Calculations on D023 Al3Hf with r2SCAN meta-GGA yield a density of 6.39 g/cm³, an energy above competing phases of -55 meV/atom, a cohesive energy of 4.72 eV/atom and a states at Fermi level of 0.27 per eV per atom. In the lab, it shows a density of 6.31 g/cm³ (X-ray).
Calculations on La4SiO2 in Cmcm with r2SCAN+rVV10 yield a volume of 22 Å³ per atom.
Calculations on orthorhombic CTaV2 in Cmcm with the RPA on the rivals' mixture (on r2SCAN's orbitals) yield an energy above the rivals' mixture by the RPA of 50 meV per atom.
With DFT (PBEsol), we obtain for orthorhombic HfMgSc2 in Pmm2 a density of 5.43 g/cm³, an energy above competing phases of 117 meV/atom and a states at Fermi level of 1.61 per eV per atom.